{"formula": "rhombohedral B₂NP", "sg": "R3m", "case": "(112̄0) slab, thickness t = 8.6 Å", "xc": "PET-OMat-S (machine-learned potential)", "surface energy [J m⁻²]": 0.4}
{"formula": "Ga3Al2P5", "sg": "R3m", "case": "(11-20) surface, 3.9 Å film", "xc": "WC", "remark": "doubtful: it includes the strain energy of another functional's geometry", "surface energy [J m⁻²]": 0.8}
{"formula": "monoclinic MoRuNi", "sg": "C2/m", "case": "(100) slab, thickness t = 9.3 Å", "xc": "WC", "remark": "doubtful: it includes the strain energy of another functional's geometry", "surface energy [J m⁻²]": 2.7}
{"formula": "Cu2InAlO4", "sg": "P-3m1", "case": "(10-10) surface, 8.0 Å film", "xc": "PBEsol", "surface energy [J m⁻²]": 0.6}
{"formula": "orthorhombic CuIn₄", "sg": "Ccce", "case": "(110) slab, thickness t = 8.2 Å", "xc": "LDA", "remark": "doubtful: it includes the strain energy of another functional's geometry", "surface energy [J m⁻²]": 0.7}
{"formula": "monoclinic PdTeSe", "sg": "C2/m", "case": "(001) slab, thickness t = 5.8 Å", "xc": "SevenNet-l3i5 (machine-learned potential)", "surface energy [J m⁻²]": 0.2}
{"formula": "quartz-type GeO₂", "case": "(0001) slab, thickness t = 7.6 Å", "xc": "PBE", "remark": "doubtful: it includes the strain energy of another functional's geometry", "surface energy [J m⁻²]": 0.8}
{"formula": "B11 ZrAg", "case": "(100) slab, thickness t = 8.6 Å", "xc": "PET-OMat-S (machine-learned potential)", "surface energy [J m⁻²]": 1.5}
{"formula": "stishovite (SiO₂)", "case": "(001) slab, thickness t = 8.0 Å", "experimental value": "SiO2 (phase not stated): mean surface energy 0.307 J/m² (silica)", "xc": "BKS (force field)", "surface energy [J m⁻²]": 4.2}
{"formula": "rutile TiO₂", "case": "(001) slab, thickness t = 8.9 Å", "experimental value": "TiO2 (rutile, P42/mnm): mean surface energy 2.2 J/m² (surface enthalpy)", "xc": "PBE", "surface energy [J m⁻²]": 1.0}
{"formula": "orthorhombic W₅Mo", "sg": "Cmmm", "case": "(010) slab, thickness t = 9.0 Å", "xc": "PET-OMAD-S (machine-learned potential)", "surface energy [J m⁻²]": 3.4}
{"formula": "6R-CaSi2", "sg": "R-3m", "case": "(11-20) surface, 7.7 Å film", "xc": "PET-OMat-S (machine-learned potential)", "surface energy [J m⁻²]": 0.9}
{"formula": "tetragonal LiCoAs", "sg": "P4/nmm", "case": "(100) slab, thickness t = 9.4 Å", "xc": "MACE-MPA-0 (machine-learned potential)", "surface energy [J m⁻²]": 1.1}
{"formula": "RuCu", "sg": "R-3m", "case": "(10-10) surface, 4.5 Å film", "xc": "PBEsol", "surface energy [J m⁻²]": 2.5}
{"formula": "half-Heusler NbRuSb", "sg": "F4̄3m", "case": "(110) slab, thickness t = 6.6 Å", "xc": "MACE-MPA-0 (machine-learned potential)", "surface energy [J m⁻²]": 1.7}
{"formula": "orthorhombic TiPdSi₂", "sg": "Pmn2₁", "case": "(100) slab, thickness t = 7.8 Å", "xc": "PBEsol", "surface energy [J m⁻²]": 1.4}
{"formula": "Si3C2Ge", "sg": "Imm2", "case": "(100) surface, 9.6 Å film", "xc": "MACE-MPA-0 (machine-learned potential)", "surface energy [J m⁻²]": 1.3}
{"formula": "orthorhombic Cd₂ZnTe₃", "sg": "Imm2", "case": "(010) slab, thickness t = 6.7 Å", "xc": "PBEsol", "surface energy [J m⁻²]": 0.3}
{"formula": "orthorhombic RuC₂", "sg": "Pmmn", "case": "(100) slab, thickness t = 6.4 Å", "xc": "PET-MAD-S 1.6 (machine-learned potential)", "surface energy [J m⁻²]": 3.2}
{"formula": "WMoGeSi3", "sg": "Amm2", "case": "(010) surface, 9.1 Å film", "xc": "vdW-DF-cx", "remark": "doubtful: it includes the strain energy of another functional's geometry", "surface energy [J m⁻²]": 2.5}
{"formula": "monoclinic Mo₆C₅", "sg": "C2/m", "case": "(110) slab, thickness t = 8.8 Å", "xc": "LDA", "remark": "doubtful: it includes the strain energy of another functional's geometry", "surface energy [J m⁻²]": 2.4}
{"formula": "orthorhombic MnFe₂", "sg": "Fmmm", "case": "(001) slab, thickness t = 17.8 Å", "xc": "PBEsol", "surface energy [J m⁻²]": 2.9}
{"formula": "Mg2Zn2S3Se", "sg": "P3m1", "case": "(11-20) surface, 7.9 Å film", "xc": "PBEsol", "surface energy [J m⁻²]": 0.5}
{"formula": "tetragonal SrPd₂P₂", "sg": "I4/mmm", "case": "(100) slab, thickness t = 8.4 Å", "xc": "PET-MAD-S 1.6 (machine-learned potential)", "surface energy [J m⁻²]": 0.9}
{"formula": "FeB4", "sg": "Pnnm", "case": "(010) surface, 5.3 Å film", "xc": "PBE", "remark": "doubtful: it includes the strain energy of another functional's geometry", "surface energy [J m⁻²]": 3.7}
{"formula": "tetragonal NaC", "sg": "I4₁/acd", "case": "(110) slab, thickness t = 4.7 Å", "xc": "PBEsol", "surface energy [J m⁻²]": 0.4}
{"formula": "NaLaOSe", "sg": "R3m", "case": "(11-20) surface, 8.0 Å film", "xc": "MACE-MPA-0 (machine-learned potential)", "surface energy [J m⁻²]": 0.5}
{"formula": "Nb", "case": "(111) slab, thickness t = 7.5 Å", "experimental value": "Nb (Im-3m): mean surface energy 2.1 J/m² (high temperature, near melting point)", "xc": "EAM (force field)", "surface energy [J m⁻²]": 2.5}
{"formula": "tetragonal CaPd₂As₂", "sg": "I4/mmm", "case": "(100) slab, thickness t = 8.6 Å", "xc": "MACE-MPA-0 (machine-learned potential)", "surface energy [J m⁻²]": 0.7}
{"formula": "orthorhombic Ni₂GeSi", "sg": "Pmn2₁", "case": "(100) slab, thickness t = 10.2 Å", "xc": "PBE", "surface energy [J m⁻²]": 1.6}
{"formula": "cubic ReSTe", "sg": "F4̄3m", "case": "(001) slab, thickness t = 15.1 Å", "xc": "PBE", "remark": "doubtful: it includes the strain energy of another functional's geometry", "surface energy [J m⁻²]": 0.5}
{"formula": "Co2ZrSi2", "sg": "I4/mmm", "case": "(100) surface, 5.6 Å film", "xc": "revPBE", "surface energy [J m⁻²]": 2.5}